ωB97X-V predicts that the product adduct in the gas-phase ligand-exchange reaction of WOF4 with In(CH3)3 to give WO(CH3)F3 and In(CH3)2F (multiplicity = 1) has a length of the additional F-In bond between the two reactants of 2.27 Å, a MBO(F–In) for the additional bond between reactants 1 and 2 of 0.22 and an overall charge on the first reactant's atoms by Hirshfeld (stockholder) partitioning of -0.32 e.